Simulation summary

1. COS adsorbate on the clean (0001) surface of cobalt, coverage 1.19 per nm², intact: r²SCAN+rVV10 (remark: at best metastable, as a reacted form is lower in r2SCAN+rVV10) closest bonding distance of adsorbate S to surface Co 2.36 Å, largest change in S-C bond length on adsorption 0.026 Å, largest change in C-O bond length on adsorption -0.004 Å
2. hexafluorobutadiene adsorbed on a free monolayer of MoS2, with one top S in 16 missing, coverage 0.72 per nm², intact: r²SCAN+rVV10 (remark: not checked against measurements) binding energy to the surface (negative if bound) -0.48 eV
3. the reaction CH2CHC* → CHCHC* + H* on Mo(110): rev-vdW-DF2 d_TS(C-H), breaking bond 1.54 Å, ν‡ (magnitude of the imaginary frequency, fixed slab) 1066 cm^-1, net Bader charge of the adsorbate at the transition state -1.46 e, ZPE correction to E_a,fwd -0.15 eV
4. reaction RhCp(CO)* → Rh(Cp)* + CO* on Rh(211): harmonic transition-state theory on rev-vdW-DF2 (remark: this method missed its lab check on barriers) log10 k_fwd (s⁻¹) at 200 °C 9.3, log10 k_fwd (s⁻¹) at 300 °C 9.9, log10 k_fwd (s⁻¹) at 400 °C 10.4, lg(k_rev/s⁻¹) at 300 °C, site-normalised, unit coverages 8.4
5. interstitial Cu impurity in hydrogenated silicon carbonitride dielectric (amorphous SiCN:H, [H] = 21 at.%), charge 0, mean over cells' lowest sites: HSE06 on r²SCAN geometries (remark: not checked against measurements; the glass is a bond-switching model; charge or spin leaves the guest in some cells; the guest binds to a flaw of the glass in some cells; the glass settled further in some cells) solution energy relative to an isolated Cu atom -2.39 eV
6. Mg-doped m-HfO2 (P21/c), 6.25 cat% Mg, with 3.12% compensating O vacancies, clamped to the polar phase's (111) plane at 0% biaxial strain, in its own lowest orientation, one quasi-random Hf30Mg2O62 cell: r²SCAN+rVV10 (remark: the monoclinic phase is strongly distorted) effective coordination number of Mg 5.2, average bond length of Mg 2.099 Å, effective coordination number of Hf 6.2, average bond length of Hf 2.112 Å, effective coordination number of O 3.2, average bond length of O 2.114 Å
7. reaction AlCpI* → AlI* + (Cp)* on Al/Co-terminated CoAl(110): r²SCAN+rVV10//rev-vdW-DF2 (remark: this method puts whole depositions too far uphill; the slab's lower magnetic state isn't used) reaction energy at infinite separation of the adsorbed species 0.28 eV
8. reaction CH4* → CH3* + H* on Al/Ni-terminated NiAl(110) precovered with 5.3 CH3 per nm², 0.94 nm² cell: harmonic transition-state theory on RPBE//rev-vdW-DF2 log10 k_fwd (s⁻¹) at 200 °C -6.6, log10 k_fwd (s⁻¹) at 300 °C -3.6, log10 k_fwd (s⁻¹) at 400 °C -1.5, lg(k_rev/s⁻¹) at 300 °C, site-normalised, unit coverages 7.0, log10 γ (reaction probability per gas-phase collision with the surface, no blocking by the layer, 300 °C) -16.9